Formula & Symmetry & System & Method & Result \\
\hline
BaCu$_2$Al & - & (10$\bar{1}$0)-oriented film, roughly 7 angstroms thick, using the ordered phase's crystallographic axes & HSE12s & work function 3.05 eV \\
monoclinic Mn$_2$Pd$_3$Ag$_6$ & C2/m & - & DFT (r2SCAN) & net magnetic moment 0.83 μB per atom \\
monoclinic WMoSTe$_3$ & Pm & - & r²SCAN+rVV10 & density of states within about 0.4 eV of the Fermi level 0.280 states/eV per atom \\
TaNiSi & R-3m & - & MACE-MPA-0 (machine-learned potential) & bulk modulus 172 GPa \\